Computed values

Within GGA-PBEsol, ordered CsPbI₀.₅Cl₁.₅Br in Fmmm (remark: doubtful: the cell and its end members may not have kept one structure) is found to have a mixing energy relative to CsPbCl₂Br and CsPbI₂Br in the P4/mmm structure of 6.1 meV atom⁻¹.